Computed values

At the rev-vdW-DF2 level, NH2 adlayer on Al-terminated Al3Ti(110) (in-plane cell area 1.4 nm²) shows a work function of the adsorbate-covered surface at 0.7 per nm² of 3.96 eV, a mean net charge per adsorbate from Bader analysis, coverage 0.7 per nm² of -0.90 e, a work function of the adsorbate-covered surface at 2.9 per nm² of 3.11 eV, a mean net charge per adsorbate from Bader analysis, coverage 2.9 per nm² of -0.92 e, a work function of the adsorbate-covered surface at 4.3 per nm² of 2.65 eV and a mean net charge per adsorbate from Bader analysis, coverage 4.3 per nm² of -0.94 e.
At the RPBE on rescaled PBEsol geometries level, an unsupported nanowire of diameter 0.74 nm with its axis along [110], made of platinum (#225) (8 atoms/cell) (remark: this method missed its lab check on elements' work functions) shows a Φ of 5.30 eV.
According to RPBE on rescaled r2SCAN geometries, a free-standing 1.11 nm thick (100) film of IrSi (Pnma) (12 atomic layers, both faces Si-terminated and cut 1.00 Å above the next Ir layer) (remark: this method missed its lab check on elements' work functions) has a Φ of 4.81 eV.
According to rev-vdW-DF2, an adlayer of tmm on Al-terminated RuAl(100) (1.07 nm² cell, tmm: trimethylenemethane) has a work function of the adsorbate-covered surface at 0.9 per nm² of 3.59 eV, a mean net charge per adsorbate from Bader analysis, coverage 0.9 per nm² of -1.56 e, a work function of the adsorbate-covered surface at 1.9 per nm² of 3.76 eV, a mean net charge per adsorbate from Bader analysis, coverage 1.9 per nm² of -1.55 e, a work function of the adsorbate-covered surface at 2.8 per nm² of 3.92 eV and a mean net charge per adsorbate from Bader analysis, coverage 2.8 per nm² of -1.53 e.
At the r2SCAN+rVV10 level, pseudomorphic Zn on Au(111) (1 monolayer) shows an electron work function of 4.71 eV, a shortest distance between the first layer and substrate Au atoms of 2.76 angstrom, a net Bader charge per atom of the first layer of 0.21 e and a magnitude of the topmost atomic layer's Hirshfeld magnetic moment per atom (spin only) of 0.00 μ_B.
At the DFT-r2SCAN level, an unsupported (110) film with a thickness of 0.44 nm, made of elemental silver (#225) (3-atomic-layer-thick film) (remark: this method missed its lab check on elements' work functions) shows a Φ of 4.26 eV.
At the PBEsol on rescaled r2SCAN geometries level, an unsupported nanowire of diameter 1.31 nm with its axis along [111], made of gold (#225) (55 atoms/cell) (remark: this method missed its lab check on elements' work functions) shows a Φ of 5.19 eV.
At the RPBE//r2SCAN+rVV10 level, RuO2(110), initially unterminated, after 0.9 O/nm² were exchanged for 2 Cl each (surface area of 1.18 nm² per cell) (remark: its electronic state is in doubt) shows an electron work function of 5.80 eV and a ΔΦ relative to the unmodified surface of 0.44 eV.
At the r2SCAN+rVV10 level, Zr grown pseudomorphically on monolayer MoS2 (3 atomic layers thick) shows an electron work function of 4.15 eV, a shortest distance between the first layer and substrate S atoms of 2.58 angstrom, a magnitude of the topmost atomic layer's Hirshfeld magnetic moment per atom (spin only) of 0.83 μ_B and a top-layer d-band center, ε_d − E_F of 1.46 eV.
According to r2SCAN+rVV10, epitaxial Cu strained to the in-plane lattice of Ir(111) (1 monolayer) has an electron work function of 4.94 eV, a shortest distance between the first layer and substrate Ir atoms of 2.60 angstrom, a net Bader charge per atom of the first layer of 0.11 e, a magnitude of the topmost atomic layer's Hirshfeld magnetic moment per atom (spin only) of 0.00 μ_B and a top-layer d-band center, ε_d − E_F of -2.26 eV.
At the r2SCAN+rVV10 level, a full inhibitor layer of diethyl sulfide (bound by Et2S → C2H5S* + C2H5*) on bare W(110) (1.48 nm² cell, 2.7 molecules per nm²) shows a workfunction of 2.74 eV.
At the rev-vdW-DF2 level, ethylcyclopentadienyl adsorbates on iridium (211) (in-plane cell area 1.09 nm²) shows a work function of the adsorbate-covered surface at 0.9 per nm² of 4.61 eV, a mean net charge per adsorbate from Bader analysis, coverage 0.9 per nm² of -0.12 e, a work function of the adsorbate-covered surface at 1.8 per nm² of 3.91 eV, a mean net charge per adsorbate from Bader analysis, coverage 1.8 per nm² of -0.20 e, a work function of the adsorbate-covered surface at 2.7 per nm² of 3.68 eV and a mean net charge per adsorbate from Bader analysis, coverage 2.7 per nm² of -0.22 e.